Task: estimate the DFT (PBEsol) result for cubic AlReNb2 (No. 225).
Answer: net spin moment 0.0 Bohr magnetons per atom

Task: estimate the r2SCAN+rVV10 result for hexagonal rubidium arsenide (No. 194).
Answer: net spin moment 0.0 Bohr magnetons per atom

Q: What does DFT (r2SCAN) give for rhombohedral Nb2CS2 (No. 166)?
A: The net spin moment is 0.0 Bohr magnetons per atom.

Q: What does DFT (r2SCAN) give for Pd3In (Pm-3m)?
A: The net spin moment is 0.0 Bohr magnetons per atom.

Task: estimate the r2SCAN+rVV10 result for Ag2Cd5In4Se12 (P21).
Answer: net spin moment 0.0 Bohr magnetons per atom

Q: What does r2SCAN+rVV10 give for trigonal ordered LiI0.5Cl0.5 (No. 156)?
A: The net spin moment is 0.0 Bohr magnetons per atom.

Q: What does DFT (r2SCAN) give for monoclinic NbLiRb2O4 (No. 4)?
A: The net spin moment is 0.0 Bohr magnetons per atom.

Q: What does r2SCAN+rVV10 give for tetragonal CdTl2SiSe4 (No. 121)?
A: The net spin moment is 0.0 Bohr magnetons per atom.

Q: What does DFT (r2SCAN) give for orthorhombic TiBeBa2O5 (No. 44)?
A: The net spin moment is 0.0 Bohr magnetons per atom.

Task: estimate the vdW-DF-cx result for orthorhombic gold(I) bromide (No. 67).
Answer: net spin moment 0.0 Bohr magnetons per atom

Task: estimate the DFT (r2SCAN) result for La2YAu2 (P4/mbm).
Answer: net spin moment 0.0 Bohr magnetons per atom

Task: estimate the DFT (r2SCAN) result for LiCaYIr3 (R3m) (remark: the magnetic order is undecided).
Answer: net spin moment 0.1 Bohr magnetons per atom